Calculated properties

According to PBEsol, V2Fe [I4/mmm] has a volume per atom of 11.8 Å³ per atom.
According to LAK, Ta2WSi3C6 [P3m1] has a volume per atom of 12.2 Å³ per atom.
According to rVV10, HfCuSi [P6_3/mmc, No. 194] (remark: doubtful: it includes the strain energy of another functional's geometry) has a ΔEf of -0.46 eV/atom.
According to WC, HgZn4Te5 [R3m] (-1% uniaxial strain along [0001]) has an electron band mass of 0.06 m_e.